Within r2SCAN+U, Li7W5O16 in P1 is found to have a crystal density of 6.94 g cm⁻³ and a ΔE vs. competing phases of 57 meV atom⁻¹.